With r2SCAN, we obtain for an H atom (neighbours Zn at 1.72 Å (which has 4 O), In at 1.96 Å (5 O); nearest O at 2.58 and 2.58 Å) at an O vacancy with one H 4.4 Å away (charge +1; as H on metal; the missing O was bonded to 2 Ga and 1 Zn; the metals nearest to the vacant site are Ga at 1.8 Å, Ga at 2.0 Å, Zn at 2.7 Å, Zn at 2.9 Å and Zn at 3.2 Å) in a-InGaZnO₄ (cooling rate 3 K/ps) (remark: such values missed their lab check, which had only other elements; a learned potential made the glass) a quadrupole coupling C_Q of ²H of 0.035 MHz and a field-gradient asymmetry η of 0.63. Calculations on an H atom (neighbours Ga at 1.63 Å (which has 3 O), Zn at 1.84 Å (3 O); nearest O at 2.80 and 2.82 Å) at an O vacancy holding two H (charge 0; as two H on metals; the missing O was bonded to 1 In, 1 Ga and 2 Zn; nearest metals Ga at 1.8 Å, Zn at 2.1 Å, In at 2.4 Å, Zn at 2.6 Å and Ga at 3.3 Å) in amorphous In-Ga-Zn oxide (In:Ga:Zn = 1:1:4) with r2SCAN (remark: such values missed their lab check, which had only other elements; a learned potential made the glass) yield a quadrupole coupling C_Q of ²H of 0.063 MHz and a field-gradient asymmetry η of 0.38. Calculations on an H atom (of a hydroxyl; nearest O at 0.971 and 2.57 Å; its O has In at 2.18 Å (which has 6 O), In at 2.20 Å (5 O), In at 2.33 Å (6 O)) at interstitial H (charge +1; as a hydroxyl; nearest metals In at 2.7 Å, In at 2.7 Å, In at 2.8 Å, Ga at 3.1 Å and In at 3.5 Å) in amorphous In-Ga-O with In:Ga = 3:1 with HSE06 on r2SCAN geometries (remark: such values missed their lab check, which had only other elements; a learned potential made the glass) yield a quadrupole coupling C_Q of ²H of 0.287 MHz and a field-gradient asymmetry η of 0.03. With HSE06 on r2SCAN geometries, we obtain for an H atom (neighbours Zn at 1.67 Å (which has 3 O), Zn at 1.80 Å (4 O); nearest O at 2.71 and 2.86 Å) at interstitial H (charge -1; as H on metal; nearest metals Zn at 1.7 Å, Zn at 1.8 Å, Zn at 2.9 Å, Zn at 3.0 Å and Ga at 3.1 Å) in amorphous Ga-Zn oxide (Ga:Zn = 1:5) (remark: such values missed their lab check, which had only other elements; a learned potential made the glass; usually not the lowest form at this charge) a quadrupole coupling C_Q of ²H of 0.059 MHz and a field-gradient asymmetry η of 0.28. With HSE06 on r2SCAN geometries, we obtain for an H atom (neighbours Zn at 1.60 Å (which has 3 O), Zn at 1.73 Å (3 O); nearest O at 2.74 and 2.92 Å) at an O vacancy holding one H (charge -1; as H on metal; the missing O was bonded to 1 In and 2 Zn; nearest metals Zn at 1.7 Å, Zn at 1.9 Å, In at 2.3 Å, Ga at 3.3 Å and Ga at 3.7 Å) in amorphous In-Ga-Zn oxide (In:Ga:Zn = 1:2:1) (remark: such values missed their lab check, which had only other elements; a learned potential made the glass; metals trap two of the electrons, and in HSE06 such forms are almost never as stable as charge +1) a quadrupole coupling C_Q of ²H of 0.065 MHz and a field-gradient asymmetry η of 0.53. Calculations on an H atom (neighbours In at 1.86 Å (which has 5 O), Ga at 2.04 Å (4 O), In at 2.11 Å (6 O); nearest O at 2.35 and 2.38 Å) at an O vacancy with one H 2.8 Å away (charge -1; as H on metal; the missing O was bonded to 3 In; the metals nearest to the vacant site are In at 1.6 Å, In at 1.8 Å, In at 2.3 Å, In at 3.2 Å and Ga at 3.6 Å) in a-InGaZnO (In:Ga:Zn = 3:1:1) with HSE06 on r2SCAN geometries (remark: such values missed their lab check, which had only other elements; a learned potential made the glass; it may ionize in a larger cell; metals trap two of the electrons, and in HSE06 such forms are almost never as stable as charge +1; the sign means little, as η is near 1) yield a quadrupole coupling C_Q of ²H of -0.028 MHz and a field-gradient asymmetry η of 0.98. Calculations on an H atom (neighbours Ga at 1.54 Å (which has 4 O), Ga at 2.07 Å (3 O); nearest O at 2.55 and 2.64 Å) at an O vacancy holding one H (charge -1; as H on metal; the missing O was bonded to 3 Ga; nearest metals Ga at 1.6 Å, Ga at 1.7 Å, Ga at 2.2 Å, Ga at 3.2 Å and Ga at 3.3 Å) in amorphous Ga-Zn-O with Ga:Zn = 5:1 with HSE06 on r2SCAN geometries (remark: such values missed their lab check, which had only other elements; a learned potential made the glass; metals trap two of the electrons) yield a quadrupole coupling C_Q of ²H of 0.090 MHz and a field-gradient asymmetry η of 0.11. With HSE06 on r2SCAN geometries, we obtain for an H atom (of a hydroxyl; nearest O at 1.011 and 1.69 Å; its O has Zn at 2.03 Å (which has 4 O), Zn at 2.13 Å (5 O), In at 2.19 Å (5 O)) at interstitial H (charge -1; as a hydroxyl; nearest metals Zn at 2.5 Å, Zn at 2.6 Å, Zn at 2.6 Å, Zn at 2.7 Å and In at 2.7 Å) in amorphous In-Zn oxide (In:Zn = 1:5) (remark: such values missed their lab check, which had only other elements; a learned potential made the glass; it may ionize in a larger cell; metals trap two of the electrons, and in HSE06 such forms are almost never as stable as charge +1; includes a lasting rearrangement of the glass) a quadrupole coupling C_Q of ²H of 0.171 MHz and a field-gradient asymmetry η of 0.03. Calculations on an H atom (of a hydroxyl; nearest O at 1.027 and 1.59 Å; its O has Ga at 1.91 Å (which has 4 O), Zn at 2.03 Å (4 O), Zn at 2.12 Å (4 O)) at interstitial H (charge -1; as a hydroxyl; nearest metals Zn at 2.5 Å, Ga at 2.5 Å, Zn at 2.5 Å, Ga at 2.6 Å and Ga at 3.0 Å) in amorphous Ga-Zn-O with Ga:Zn = 1:1 with r2SCAN (remark: such values missed their lab check, which had only other elements; a learned potential made the glass; metals trap two of the electrons; includes a lasting rearrangement of the glass) yield a quadrupole coupling C_Q of ²H of 0.141 MHz and a field-gradient asymmetry η of 0.03. With LAK on r2SCAN geometries, we obtain for an H atom (neighbours Ga at 1.54 Å (which has 3 O); nearest O at 2.59 and 2.77 Å) at an O vacancy holding one H (charge -1; as H on metal; the missing O was bonded to 1 In and 2 Ga; nearest metals Ga at 1.7 Å, In at 1.9 Å, Ga at 2.1 Å, Ga at 3.1 Å and Ga at 3.6 Å) in amorphous In-Ga-O with In:Ga = 1:5 (remark: such values missed their lab check, which had only other elements; a learned potential made the glass; metals trap two of the electrons, and in HSE06 such forms are almost never as stable as charge +1) a quadrupole coupling C_Q of ²H of 0.084 MHz and a field-gradient asymmetry η of 0.02. Calculations on an H atom (neighbours Ga at 1.56 Å (which has 3 O), In at 2.05 Å (5 O); nearest O at 2.37 and 2.46 Å) at an O vacancy holding one H (charge +1; as H on metal; the missing O was bonded to 2 In and 2 Ga; nearest metals Ga at 1.6 Å, In at 2.2 Å, In at 2.3 Å, Ga at 2.6 Å and Ga at 3.6 Å) in amorphous In-Ga-O with In:Ga = 1:1 with LAK on r2SCAN geometries (remark: such values missed their lab check, which had only other elements; a learned potential made the glass) yield a quadrupole coupling C_Q of ²H of 0.101 MHz and a field-gradient asymmetry η of 0.12. Calculations on an H atom (of a hydroxyl; nearest O at 0.976 and 2.02 Å; its O has In at 2.20 Å (which has 4 O), Zn at 2.30 Å (5 O), In at 2.37 Å (6 O)) at interstitial H (charge -1; as a hydroxyl; nearest metals Ga at 2.7 Å, Zn at 2.7 Å, In at 2.8 Å, In at 3.0 Å and In at 3.2 Å) in a-InGaZnO (In:Ga:Zn = 10:1:1) with HSE06 on r2SCAN geometries (remark: such values missed their lab check, which had only other elements; a learned potential made the glass; it may ionize in a larger cell; metals trap two of the electrons, and in HSE06 such forms are almost never as stable as charge +1; includes a lasting rearrangement of the glass) yield a quadrupole coupling C_Q of ²H of 0.266 MHz and a field-gradient asymmetry η of 0.02. Calculations on an H atom (neighbours Ga at 1.67 Å (which has 4 O), Zn at 1.97 Å (3 O); nearest O at 2.65 and 2.73 Å) at an O vacancy holding one H (charge +1; as H on metal; the missing O was bonded to 1 Ga and 3 Zn; nearest metals Ga at 1.9 Å, Zn at 2.0 Å, Zn at 2.5 Å, Zn at 2.6 Å and Zn at 3.5 Å) in amorphous Ga-Zn-O with Ga:Zn = 1:2 with LAK on r2SCAN geometries (remark: such values missed their lab check, which had only other elements; a learned potential made the glass) yield a quadrupole coupling C_Q of ²H of 0.061 MHz and a field-gradient asymmetry η of 0.12. Calculations on an H atom (neighbours Zn at 1.61 Å (which has 3 O), In at 1.85 Å (5 O); nearest O at 2.39 and 2.66 Å) at interstitial H (charge -1; as H on metal; nearest metals Zn at 1.6 Å, In at 1.9 Å, In at 3.1 Å, In at 3.3 Å and Zn at 3.5 Å) in amorphous In-Ga-Zn oxide (In:Ga:Zn = 2:1:3) with r2SCAN (remark: such values missed their lab check, which had only other elements; a learned potential made the glass; usually not the lowest form at this charge) yield a quadrupole coupling C_Q of ²H of 0.089 MHz and a field-gradient asymmetry η of 0.10. Calculations on an H atom (neighbours Zn at 1.67 Å (which has 3 O), In at 2.07 Å (5 O); nearest O at 2.67 and 2.75 Å) at interstitial H (charge -1; as H on metal; nearest metals Zn at 1.7 Å, In at 2.1 Å, In at 3.0 Å, Zn at 3.3 Å and In at 3.9 Å) in amorphous In-Zn-O with In:Zn = 2:1 with LAK on r2SCAN geometries (remark: such values missed their lab check, which had only other elements; a learned potential made the glass; usually not the lowest form at this charge) yield a quadrupole coupling C_Q of ²H of 0.041 MHz and a field-gradient asymmetry η of 0.78. Calculations on an H atom (neighbours In at 1.77 Å (which has 4 O); nearest O at 2.64 and 2.75 Å) at an O vacancy holding one H (charge -1; as H on metal; the missing O was bonded to 2 In, 1 Ga and 1 Zn; nearest metals Ga at 1.6 Å, In at 2.1 Å, In at 2.2 Å, Zn at 2.9 Å and Zn at 3.0 Å) in a-InGaZnO (In:Ga:Zn = 3:2:1) with HSE06 on r2SCAN geometries (remark: such values missed their lab check, which had only other elements; a learned potential made the glass; it may ionize in a larger cell; metals trap two of the electrons, and in HSE06 such forms are almost never as stable as charge +1) yield a quadrupole coupling C_Q of ²H of 0.051 MHz and a field-gradient asymmetry η of 0.03. With HSE06 on r2SCAN geometries, we obtain for an H atom (neighbours Ga at 1.53 Å (which has 3 O); nearest O at 2.35 and 2.58 Å) at an O vacancy holding one H (charge -1; as H on metal; the missing O was bonded to 2 Ga and 1 Zn; nearest metals Ga at 1.6 Å, Zn at 1.7 Å, Ga at 1.9 Å, Ga at 2.9 Å and Zn at 3.4 Å) in a-InGaZnO (In:Ga:Zn = 1:3:2) (remark: such values missed their lab check, which had only other elements; a learned potential made the glass; it may ionize in a larger cell; metals trap two of the electrons, and in HSE06 such forms are almost never as stable as charge +1) a quadrupole coupling C_Q of ²H of 0.080 MHz and a field-gradient asymmetry η of 0.08. Calculations on an H atom (neighbours Ga at 1.65 Å (which has 3 O), Ga at 1.69 Å (3 O); nearest O at 2.50 and 2.61 Å) at an O vacancy holding two H (charge +2; as one H on metal and a hydroxyl; the missing O was bonded to 2 Ga; nearest metals Ga at 1.8 Å, Ga at 2.0 Å, Ga at 2.7 Å, In at 3.3 Å and In at 3.5 Å) in amorphous In-Ga-O with In:Ga = 1:2 with HSE06 on r2SCAN geometries (remark: such values missed their lab check, which had only other elements; a learned potential made the glass) yield a quadrupole coupling C_Q of ²H of 0.094 MHz and a field-gradient asymmetry η of 0.24.